DFT results

Within r2SCAN, AuBiO4 in #82 (remark: doubtful) is found to have a direction-averaged hole mass m_h (harmonic mean) of 2.029 m_e.
Mg2CdHgZnSe5 in #8 was studied in optB88-vdW, where its direction-averaged hole mass m_h (harmonic mean) equals 0.268 m_e.
AgIn2Ga3S4Se4 in #3 was studied in r2SCAN, where its direction-averaged hole mass m_h (harmonic mean) equals 0.846 m_e, its maximum zone-centre vibrational frequency of the computational cell equals 341.7 cm⁻¹ and its mixing enthalpy with respect to P-42m AgIn5S4Se4 and P-42m AgGa5S4Se4 equals 10.31 meV/atom.
Within r2SCAN, Mg2Zr3TiO10 in #8 (remark: doubtful) is found to have a direction-averaged hole mass m_h (harmonic mean) of 3.672 m_e.
SrPbHf2S5O in #44 was studied in PBEsol, where its direction-averaged hole mass m_h (harmonic mean) equals 1.039 m_e and its maximum zone-centre vibrational frequency of the computational cell equals 598.4 cm⁻¹.
Cu2HgSiSe2S2 in #42 was studied in GAM (remark: doubtful), where its direction-averaged hole mass m_h (harmonic mean) equals 0.388 m_e.
MgGa2GeN4 in #121 was studied in r2SCAN, where its direction-averaged hole mass m_h (harmonic mean) equals 0.560 m_e, its G_Hill equals 101.0 GPa, its Young's modulus E in the Hill approximation equals 255.9 GPa, its elastic stiffness constant C11 equals 266.9 GPa and its elastic stiffness constant C12 equals 133.3 GPa.
Within vdW-DF2, Bi4Te4SeS in P2/m is found to have a direction-averaged hole mass m_h (harmonic mean) of 0.221 m_e, a G_Hill of 13.42 GPa, a Young's modulus E in the Hill approximation of 33.82 GPa and a Poisson's ratio (Voigt–Reuss–Hill average) of 0.260.